Simulation summary

Compound & Case & Functional & Remark & E$_{seg}$ vs. interstitial solute in bulk Rh (E$_{seg}$ < 0: segregation favored) [eV] \\
\hline
fcc Rh Σ3(111)[1$\bar{1}$0] symmetrical tilt grain boundary with H solute & X_Rh substitutional at the GB, distance to GB plane 0.4 Å, one X atom per 0.75 nm² & DFT (r2SCAN) & this method missed its lab check; the solute relaxes over 1 Å off that site & 1.21 \\